Simulation summary

When the (001) facet of orthorhombic Cd2Sr5Sb5F (space group No. 63) (a half layer of Sr termination above Cd) is calculated with r2SCAN+rVV10, the WF is 2.83 eV. We ran r2SCAN on the (100) surface of LaCo4B4 (space group P42/n) (ending in half a plane of La over Co) and found that its mean tensile surface stress (τ_11 + τ_22)/2 is 1.1 N/m. We ran r2SCAN with HSE06 band edges on Vac_{Se} in tetragonal AlZn2CuSe4 (space group No. 121) (at the chemical potential limit most favorable to the defect) and found that its defect formation enthalpy with the Fermi energy at midgap is 2.87 eV. We ran r2SCAN on the (001) facet of triclinic Ge7Si25 (space group No. 1) (Ge3Si termination above 4 Si and, on the other side, GeSi3 termination above GeSi3 and 4 Si) and found that its averaged surface energy E_surf is 1.56 J/m2 and its average of the principal surface stresses (mean of both faces, tension positive) is 0.8 N/m. When a self-trapped electron in monoclinic Cu2ZnSiS4 (CZSiS) (space group No. 7) is calculated with r2SCAN (remark: no self-trapped carrier was found), the polaron stabilization energy is 0.00 eV. We ran HSE06 on C_{As} in monoclinic RhSbAs (space group No. 14) (remark: further charges may be stable) and found that its (1-/1+) defect level above the top of the valence band is 0.13 eV and its (1-/1+) defect level below the bottom of the conduction band is 0.46 eV. When the (100) facet of tetragonal Cu4SiP8 (space group No. 88) (P termination above Cu, from the bulk band edges) is calculated with r2SCAN, the IP is 5.10 eV. When a random alloy of Ca0.25Ce0.75Rh2 (space group No. 227) is calculated with r2SCAN, the formation energy is -0.69 eV per atom.